Task: estimate the HSE06 result for Au$_{2}$Ba$_{3}$As$_{4}$ (C2/m, No. 12).
Answer: calculated band gap with SOC 0.00 eV

Q: What does r2SCAN give for Ga$_{2}$AgPd$_{8}$ (C2/m, No. 12)?
A: The C$_{44}$ is 56.1 GPa, the C$_{55}$ is 26.7 GPa, the C$_{66}$ is 69.6 GPa, the C$_{15}$ is -13.3 GPa, the C$_{25}$ is 11.2 GPa and the C$_{35}$ is 10.6 GPa.

Task: estimate the r2SCAN+U result for CrBaF$_{5}$ (C2/c, No. 15).
Answer: V/N 17.5 Å³/atom

Q: What does r2SCAN+rVV10 give for Cd$_{2}$PbCs$_{2}$S$_{4}$ (C2/m, No. 12)?
A: The E above hull is 8 meV/atom, the energy of cohesion is 3.20 eV/atom, the ρ$_{calc}$ is 5.16 g/cm^3 and the DFT+SOC formation energy is -0.988 eV/atom.

Task: estimate the r2SCAN+U+rVV10 result for NaFe$_{2}$(SO$_{3}$)$_{2}$(OH)·H$_{2}$O (P$\bar{1}$, No. 2).
Answer: ⟨V$_{Bader}$⟩(Na) 9.1 Å3, ⟨V$_{Bader}$⟩(Fe) 9.7 Å3, ⟨V$_{Bader}$⟩(H) 1.8 Å3, ⟨V$_{Bader}$⟩(S) 14.0 Å3 and ⟨V$_{Bader}$⟩(O) 14.7 Å3

Q: What does r2SCAN give for Ir$_{3}$RuY$_{4}$ (P4/mmm, No. 123)?
A: The ⟨V$_{Bader}$⟩(Y) is 13.8 Å3, the ⟨V$_{Bader}$⟩(Ru) is 24.5 Å3 and the ⟨V$_{Bader}$⟩(Ir) is 26.3 Å3.

Task: estimate the r2SCAN+rVV10 result for UTlTe$_{2}$Cl (P2$_{1}$/m, No. 11).
Answer: net magnetic moment μ 0.00 Bohr magnetons per atom

Q: What does r2SCAN give for TiTa14Ru (Cmmm)?
A: The local magnetic moment on Ti is 0.52 Bohr magnetons.

Task: estimate the r2SCAN+rVV10 result for AlAgCs$_{2}$Sb$_{2}$ (Ibam, No. 72).
Answer: ⟨V$_{Bader}$⟩(Cs) 39.4 Å3, ⟨V$_{Bader}$⟩(Ag) 23.5 Å3, ⟨V$_{Bader}$⟩(Al) 10.7 Å3 and ⟨V$_{Bader}$⟩(Sb) 44.2 Å3

Q: What does r2SCAN+U give for VGa$_{2}$CaO$_{6}$ (C2/c, No. 15)?
A: The average spin moment per V atom including induced moments is 1 Bohr magnetons.

Task: estimate the r2SCAN result for TaRuBe (P-62m).
Answer: total DOS at the Fermi energy calculated with SOC 0.19 per eV per atom and atomisation energy per atom including spin-orbit effects 6.36 eV/atom

Q: What does r2SCAN give for tetragonal Fe<sub>2</sub>Ge<sub>2</sub>Ho (#139)?
A: The iron electric field gradient (V$_{zz}$) is -0.15 ×10²¹ V/m², the η$_{Q}$(Fe) is 0.00, the germanium electric field gradient (V$_{zz}$) is 6.33 ×10²¹ V/m², the η$_{Q}$(Ge) is 0.00, the abs(C$_{Q}$) for Ge is 30.0 MHz and the highest nuclear quadrupole resonance frequency of germanium is 5.00 MHz.

Task: estimate the r2SCAN result for Al$_{8}$Mn$_{4}$U (I4/mmm, No. 139).
Answer: ⟨V$_{Bader}$⟩(U) 22.2 Å3, ⟨V$_{Bader}$⟩(Mn) 17.3 Å3 and ⟨V$_{Bader}$⟩(Al) 13.9 Å3

Task: estimate the GW (G0W0@r2SCAN) result for ZrGe$_{2}$O$_{6}$ (C2/c, No. 15).
Answer: calculated E$_{gap}$ 7.08 eV

Task: estimate the r2SCAN result for Er5Tl3 (I4/mcm).
Answer: width of the energy range where the principal components of Re ε differ in sign 0.00 eV and mean interband ε″ (800–2500 nm) 39

Task: estimate the r2SCAN result for GaLa$_{3}$OS$_{5}$ (Pnma, No. 62).
Answer: shear elastic modulus 41.4 GPa, modulus of elasticity 105 GPa, Poisson's coefficient ν 0.27, ρ$_{calc}$ 5.00 g/cm^3, modulus of hydrostatic compression 75.2 GPa and universal elastic anisotropy (A$_{U}$) 0.06